First-principles data

DFT (r2SCAN) gives Gd2SiO4Te (Pbcm) an average Bader volume of Gd of 15.2 Å^3, an average Bader volume of Si of 2.8 Å^3, an average Bader volume of O of 13.3 Å^3 and an average Bader volume of Te of 35.2 Å^3.
r²SCAN+U gives monoclinic Ba2CaCuSb2F14 (C2/c) an average Bader volume of Ba of 24.6 Å^3, an average Bader volume of Ca of 11.7 Å^3, an average Bader volume of Cu of 10.2 Å^3, an average Bader volume of Sb of 16.5 Å^3 and an average Bader volume of F of 14.6 Å^3.
r²SCAN+rVV10 gives AgSb2Se4 (C2/m) an average Bader volume of Ag of 18.9 Å^3, an average Bader volume of Sb of 21.1 Å^3 and an average Bader volume of Se of 29.7 Å^3.
DFT (r2SCAN) predicts that triclinic Ni2Pd6Cu3 (P-1) has an average Bader volume of Ni of 11.2 Å^3, an average Bader volume of Pd of 15.2 Å^3 and an average Bader volume of Cu of 11.3 Å^3.
DFT (r2SCAN) predicts that monoclinic Pr8C8Cl5 (P21/c) has an average Bader volume of Pr of 21.1 Å^3, an average Bader volume of C of 15.4 Å^3 and an average Bader volume of Cl of 28.8 Å^3.
DFT (r2SCAN) predicts that tetragonal Ti3Ir2Pt (P4/mmm) has an average Bader volume of Ti of 9.3 Å^3, an average Bader volume of Ir of 20.6 Å^3 and an average Bader volume of Pt of 21.5 Å^3.
r²SCAN+U predicts that scheelite-type TbCrO4 has an average Bader volume of Tb of 13.2 Å^3, an average Bader volume of Cr of 7.1 Å^3 and an average Bader volume of O of 12.7 Å^3.
DFT (r2SCAN) predicts that cubic NbMo2Cr (F-43m) has an average Bader volume of Nb of 14.6 Å^3, an average Bader volume of Mo of 16.9 Å^3 and an average Bader volume of Cr of 12.7 Å^3.